First-principles data

We ran PET-OMat-S (machine-learned potential) on VPtSi (space group P-62m) (remark: not the ground state) and found that its lowest zone-center optical phonon frequency (negative if imaginary) is 91.75 cm-1.